Simulation summary

Compound & Space group & Case & experiment & Theory & Remark & Result \\
\hline
phosphorus pentabromide (PBr₅) & Pbcm & - & formation enthalpy = -64.5 kcal/mol, or -0.466 eV/atom (298 K) & HSE06+D3 & - & formation energy -0.3 eV per atom \\
Ba₃Tb₈HgPd₄O₂₀ & I4/m & - & - & DFT (r2SCAN) & - & formation energy -2.8 eV per atom \\
TlCuAl2Te4 & I-4m2 & - & - & HSE06+D3 & - & volume 29 Å³ per atom \\
SrThI₆ & P3̄1c & H interstitial defect (Hᵢ) & - & the study of a defect in HSE06 (on r2SCAN+rVV10's structures) & - & defect's donor level by HSE06, below the conduction-band bottom 2.12 eV; defect's acceptor level by HSE06, above the valence-band top 1.96 eV; defect's deepest level by HSE06, from the nearer band edge 1.96 eV \\
Ge: germanium with 2 C and 1 N added, and 4 Ge removed, in charge state −1, structure c2322c & - & - & - & our DFT code (PBEsol) & - & energy from the start -0.08 eV \\
beta-CoGa (210) & - & - & - & learned potential, on a structure that it relaxed and DFT didn't & - & adsorption energy of H by a learned potential, which relaxed the structure -0.58 eV; adsorption energy of CH3 by a learned potential, which relaxed the structure 0.26 eV; adsorption energy of H less that of CH3 by a learned potential, which relaxed the structure -0.84 eV \\
GaAs–AlAs alloy (40% AlAs) with carbon doping of 10^15.5 cm⁻³ (growth temperature 550 °C, anion share 0.42) & - & - & - & VASP (PBEsol with hybrid band edges) & - & log10 of the holes per cm³ 15.50; acceptor level 0.0386 eV; supersaturation 0.571 eV \\
Tl₃SbTeS₂ (100) & P2₁2₁2₁ & - & - & HSE06, with the vacuum from r2SCAN+rVV10 & - & ionisation energy by HSE06 4.65 eV; electron affinity by HSE06 at the most stable face 3.27 eV \\
NaScO₂ (0001) & P6₃/mmc & - & - & DFT (r2SCAN) & - & semilocal ionisation energy 2.06 eV; semilocal electron affinity -2.46 eV \\
GaAs grown in a hydrogen ambient (10^−1 bar, 650 °C, anion share 0.4) with Be at a doping level of 10^17 cm⁻³ and given a post-growth anneal at 550 °C & - & - & - & VASP (PBEsol with hybrid band edges) & - & log10 of the holes per cm³ 16.98; supersaturation -0.927 eV \\
Dy₅Pd₂Cd & I4/mcm & - & - & DFT (r2SCAN) & - & volume 26 Å³ per atom \\
Y₂PoO₂ & I4/mmm & - & - & hybrid DFT (HSE06) & - & theoretical least direct gap 2.40 eV; density 7.04 g/cm³; energy above competing phases -106 meV/atom \\
AsTe₃ & P2₁/m & without spin polarization & - & r2SCAN+rVV10 & - & volume 29 Å³ per atom \\
Cu₂B₃N₃I₂ & P321 & - & - & r2SCAN+rVV10 & - & density 4.42 g/cm³; cohesive energy 5.32 eV/atom \\
Sn2WO5 & C2/m & - & - & r2SCAN+rVV10 & - & volume 16 Å³ per atom \\
TaAsSeS (0001) & R3̄m & - & - & DFT (r2SCAN) & - & work function 5.8 eV \\
Mn₄Cu₃As₄ & Pm & - & - & DFT (r2SCAN) & - & density 6.75 g/cm³; energy above competing phases 54 meV/atom; cohesive energy 3.55 eV/atom; states at Fermi level 0.29 per eV per atom \\
K2NiF4-type Rb₂NiF₄ & - & - & - & r2SCAN, with faces that a learned potential relaxed and DFT didn't & - & formation energy of a 5 nm particle, from slabs that a learned potential relaxed and DFT didn't -2.662 eV per atom \\
high-k/metal gate stack of TaC over 2.3 nm HfO₂ over 0.5 nm SiO₂ with 3 N incorporated in the oxygen plane and 3 Ru in the contact plane & - & - & - & PBEsol rigid separation & - & work of separation 6.08 J/m² \\
Sr2P2O7 & C2/c & - & - & PBEsol, at the excited state's structure & - & depth of Ce³⁺'s 5d level below the conduction band 1.66 eV \\
Cr3+-doped Cs₂KYBr₆ compressed to 1 GPa & - & - & - & our DFT code and PySCF (cRPA) & - & ²E level 1.220 eV; ⁴T2 absorption 0.9941 eV; Stokes shift of ⁴T2 0.171 eV; emission energy 0.8227 eV \\
WS₂:Nb ([Nb] = 10^20 cm⁻³, growth temperature 1100 °C, anion share 0.9) & - & - & - & HSE06 defect energies with mass action & an upper limit & log10 of the compensating charge per cm³ 12 \\
LiLa2Ru & Fm-3m & (331) surface & - & r2SCAN+rVV10 & - & surface energy 0.7 J/m² \\
Hf site in the OFF silica framework with 0 Ge & - & - & - & our DFT code (PBE-D4) & - & binding of H2O 57.9 kJ/mol; binding of CH3CN 90.3 kJ/mol; density 1.74 g/cm³; largest sphere that passes 6.0 Å \\